First-principles data

MgScCrS4 [Imma]
functional: r²SCAN
bulk modulus: 80 GPa

full-Heusler Fe₂TiGe [Fm3̄m]
functional: r²SCAN
bulk modulus: 233 GPa

InGaAs2 [I-42d]
functional: r2SCAN+rVV10
bulk modulus: 67 GPa

CoAlO3 [R3c]
functional: r2SCAN+U
bulk modulus: 263 GPa

Cs₂Hg₂ZnSiSe₆ [C2/c]
functional: r²SCAN
bulk modulus: 26 GPa

TlBaLaSc₂Se₂S₄ [Cmmm]
functional: r²SCAN
bulk modulus: 50 GPa

Hf₂ZrGeO₈ [I4̄2m]
functional: r²SCAN
bulk modulus: 224 GPa

scheelite-type SrMoO₄
functional: r²SCAN
bulk modulus: 73 GPa
observed: bulk modulus 69.86 GPa (298 K, adiabatic, Hill average from single-crystal elastic constants, ultrasonic pulse)